DFT results

native oxide of molybdenum, modeled as amorphous MoO3 with 4.1 OH per nm², reaction O-H* + MoO2Cl2 → O-MoO2Cl* + HCl at a full inhibitor layer of bis(dimethylamino)dimethylsilane (bound by SiMe2(NMe2)2 + H* → SiC4H12N* + C2H7N; 2.0 per nm²), supercell area of 1.46 nm² by optB88-vdW//r²SCAN+rVV10 (remark: not checked against measurements; one patch of a glass that a learned potential made) -> reaction energy to the adsorbed products, relative to the separated reactants -0.42 eV, energy of the separated products relative to the separated reactants -0.06 eV
a-HfO2 (6.7 OH/nm²), reaction O-H* + Hf(NEtMe)4 → O-Hf(NEtMe)3* + HNEtMe (Hf(NEtMe)4 = tetrakis(ethylmethylamido)hafnium), supercell area of 1.19 nm² by ωB97M-V//r²SCAN+rVV10 (remark: r2SCAN+rVV10 missed its lab check on barriers; crowded by its periodic images; includes a rearrangement of the surface; one patch of a glass that a learned potential made) -> E_TS − E_IS, with the adsorbed state as initial state (IS) 0.11 eV
disordered RuO2 layer on Ru(0001), with 3.8 OH per nm² (a model of ruthenium's native oxide), reaction O-H* + Ru(EtCp)2 → O-Ru(EtCp)* + EtCpH (Ru(EtCp)2 = bis(ethylcyclopentadienyl)ruthenium) at a full inhibitor layer of aniline (bound by aniline + OH* → C6H6N* + H2O; 3.8 per nm²), less one molecule per cell,, 1.57 nm² cell by r²SCAN+rVV10 (remark: not checked against measurements; its electronic state is in doubt; one patch of a glass that a learned potential made) -> transition-state energy relative to the separated reactants 1.13 eV, E_TS − E_IS, with the adsorbed state as initial state (IS) 2.41 eV, E_TS(inhibited) − E_TS(uninhibited), each at its best site 0.85 eV, reaction energy to the adsorbed products, relative to the separated reactants 0.71 eV
W(110) (clean surface), reaction Al(iBu)3 → C12H26Al* + H* (by C-H scission; Al(iBu)3 = triisobutylaluminium) at a full inhibitor layer of aniline (bound by aniline → C6H6N* + ½ H2; 2.7 per nm²), supercell area 1.48 nm², p_gas = 10 Pa by transition-state theory on optB88-vdW//r²SCAN+rVV10 (remark: not checked against measurements; assumes that the H is carried off; with estimated vibrations) -> base-10 logarithm of the per-site net rate in s⁻¹ at 150 °C, assuming no competing reactions -8.9, base-10 logarithm of the per-site net rate in s⁻¹ at 250 °C, assuming no competing reactions -5.5, base-10 logarithm of the per-site net rate in s⁻¹ at 350 °C, assuming no competing reactions -5.2
methylated amorphous SiO2 (a model of SiOCH), with 2.8 Si-CH3 and 1.4 OH per nm², carrying the product of O-H* + CoCp2 → O-Co(C5H5)* + CpH, reaction Co(C5H5)* + H2 → CoH(C5H5)* + H* (with that H on an atom that held the fragment), supercell area of 1.45 nm² by optB88-vdW//r²SCAN+rVV10 (remark: not checked against measurements; a spin crossing wasn't calculated; one patch of a glass that a learned potential made; the precursor's own reaction is doubtful; the slab may have a lower form) -> E_TS − E_IS, with the adsorbed state as initial state (IS) 0.85 eV, transition-state energy relative to the separated reactants 0.21 eV
TiN(100) (clean surface), reaction RuCpEt(CO)2 → Ru(C5H5)(CO)2* + Et* (RuCpEt(CO)2 = dicarbonyl(cyclopentadienyl)(ethyl)ruthenium), supercell area of 1.16 nm² by RPBE//r²SCAN+rVV10 (remark: r2SCAN+rVV10 missed its lab check on barriers; a structure isn't fully relaxed) -> E_TS − E_IS, with the adsorbed state as initial state (IS) 0.87 eV, transition-state energy relative to the separated reactants 1.34 eV
bare Co(0001), MoCl5 adsorbed on a full inhibitor layer of trimethoxy(propyl)silane (bound by Si(nPr)(OMe)3 → SiC6H15O3* + ½ H2; 1.4 per nm²), 1.47 nm² cell, gas at 10 Pa by transition-state theory on optB88-vdW//r²SCAN+rVV10 (remark: not checked against measurements; with estimated vibrations) -> common logarithm of the fraction of sites occupied by the intact molecule at equilibrium at 400 °C, disregarding reactions 0.0
Cu(100) (clean surface), reaction [C4H9S]* + MoCl5 → Cl* + [C4H9S]MoCl4 at a full inhibitor layer of butanethiol (bound by BuSH → C4H9S* + ½ H2; 5.9 per nm²), supercell area 1.01 nm², p_gas = 10 Pa by transition-state theory on r²SCAN+rVV10 (remark: not checked against measurements; a lower path may exist; an inhibitor lifts off the surface, over an unknown barrier; each molecule is taken to wait as the bound ion; from a constrained structure, not a true saddle; includes a rearrangement of the surface; other bonds change too; the adsorbed precursor is ionized, so this holds only at about one per cell; the top may be a constrained point on the way into the layer; with estimated vibrations) -> base-10 logarithm of the per-site net rate in s⁻¹ at 250 °C, assuming no competing reactions -1.5, base-10 logarithm of the per-site net rate in s⁻¹ at 400 °C, assuming no competing reactions -1.2, base-10 logarithm of the per-site net rate in s⁻¹ at 550 °C, assuming no competing reactions -1.1
bare Ru(0001), inhibitor layer of benzenethiol (bound by PhSH → C6H5S* + ½ H2), 1.57 nm² cell by r²SCAN+rVV10 (remark: this method missed its lab check on layers' densities and losses) -> differential reaction energy per molecule between coverages of 0 and 0.6 nm⁻² -4.57 eV
clean C54-TiSi2(001), reaction Hf(MeCp)2Me2 → Hf(MeCp)2Me* + Me* (Hf(MeCp)2Me2 = dimethylbis(methylcyclopentadienyl)hafnium), supercell area of 1.57 nm² by r²SCAN+rVV10 (remark: this method missed its lab check on barriers; the saddle may be that of another motion; the slab has a lower form) -> transition-state energy relative to the separated reactants -1.18 eV
NH2/NH-terminated amorphous Si3N4 (4.3 NH2/nm², 4.3 NH/nm²), reaction [C9H21NO3Si]H* + Ru(EtCp)2 → [C9H21NO3Si]Ru(EtCp)* + EtCpH (Ru(EtCp)2 = bis(ethylcyclopentadienyl)ruthenium) at a full inhibitor layer of (3-aminopropyl)triethoxysilane (bound by APTES → SiC9H22NO3* + H*; 1.7 per nm²), supercell area of 1.16 nm² by HSE06-D3(BJ)//r²SCAN+rVV10 (remark: not checked against measurements; a spectator ligand has slipped on or left its metal; its edge-sharing tetrahedra may be unusually reactive; one patch of a glass that a learned potential made; the reference layer relaxed to a lower form; the slab has a lower form) -> reaction energy to the adsorbed products, relative to the separated reactants 2.81 eV
Mo(110) (clean surface), tris(tert-butoxy)(hydroxy)silane adsorbed on a full inhibitor layer of aniline (bound by aniline → C6H6N* + ½ H2; 2.6 per nm²), less one molecule per cell,, supercell area of 1.54 nm² by transition-state theory on rev-vdW-DF2//r²SCAN+rVV10 (remark: not checked against measurements; with estimated vibrations) -> Arrhenius E_a for molecular desorption at 250 °C 1.12 eV, common logarithm of k_des in s⁻¹ for the molecularly adsorbed species leaving intact at 150 °C 6.3, common logarithm of k_des in s⁻¹ for the molecularly adsorbed species leaving intact at 250 °C 8.9, common logarithm of k_des in s⁻¹ for the molecularly adsorbed species leaving intact at 350 °C 10.6
amorphous WO3 with 4.1 OH per nm² (a model of tungsten's native oxide), carrying the product of O-H* + RuCp2 → O-Ru(C5H5)* + CpH, reaction Ru(C5H5)* + H2 → RuH* + CpH, 1.46 nm² cell by rev-vdW-DF2//r²SCAN+rVV10 (remark: not checked against measurements; one patch of a glass that a learned potential made; the precursor's own reaction is doubtful) -> E_TS − E_IS, with the adsorbed state as initial state (IS) 1.10 eV, transition-state energy relative to the separated reactants 1.02 eV, reaction energy to the adsorbed products, relative to the separated reactants 0.14 eV, energy of the separated products relative to the separated reactants 3.41 eV, byproduct desorption energy, E_des 3.26 eV
Si0.5Ge0.5(100), with OH on each dimer's Si and H on its Ge, on alternate sides of the row, reaction Ge-H* + MoOCl4 → Ge-Cl* + MoHOCl3, 1.22 nm² cell, gas at 10 Pa by transition-state theory on rev-vdW-DF2//r²SCAN+rVV10 (remark: this method missed its lab check on sticking probabilities; an electron probably moves on adsorption; one random arrangement of the alloy; with estimated vibrations) -> base-10 logarithm of the per-site net rate in s⁻¹ at 150 °C, assuming no competing reactions 0.7, base-10 logarithm of the per-site net rate in s⁻¹ at 250 °C, assuming no competing reactions 2.8, base-10 logarithm of the per-site net rate in s⁻¹ at 350 °C, assuming no competing reactions 3.5, base-10 logarithm of the per-site net rate in s⁻¹ at 450 °C, assuming no competing reactions 3.1
hydroxylated (0001) surface of wurtzite ZnO with 5.6 bridging OH groups per nm², reaction [C6H5N]H* + MoCl5 → [C6H5N]MoCl4* + HCl at a full inhibitor layer of aniline (bound by aniline + OH* → C6H6N* + H2O; 4.9 per nm²), supercell area of 1.44 nm² by HSE06-D3(BJ)//r²SCAN+rVV10 (remark: not checked against measurements; from a constrained structure, not a true saddle; the adsorbed precursor is ionized, so this holds only at about one per cell; the polar slab has an unscreened field) -> E_TS − E_IS, with the adsorbed state as initial state (IS) 4.15 eV
NH2/H-terminated Si(100)-(2×1) (one of each per dimer, all NH2 on the same side of the dimer row), reaction N-H* + Hf(NMe2)4 → N-Hf(NMe2)3* + HNMe2 (Hf(NMe2)4 = tetrakis(dimethylamido)hafnium) at a full inhibitor layer of butanethiol (bound by BuSH + NH2* → C4H9S* + NH3; 3.4 per nm²), less one molecule per cell,, supercell area of 1.18 nm² by optB88-vdW//r²SCAN+rVV10 (remark: not checked against measurements) -> reaction energy to the adsorbed products, relative to the separated reactants -0.60 eV